Simulation summary

According to r2SCAN ΔSCF on r2SCAN+rVV10 geometries, a surface Ti atom (bonded to 5 N, and to O of the adsorbate; 0.1 Å below the adsorbate-free surface's top heavy atom; one of 2 alike) beside intact adsorbed CF3COOH on bare TiN(100) surface (coverage 0.86 per nm²) (remark: its lab check passed, but had no case like this; its calibration, in a metal, may not carry over; at best metastable, as a reacted form is lower) has a core-level Ti 2p3/2 binding energy (from the Fermi level, calibrated to one measured line) of 454.80 eV.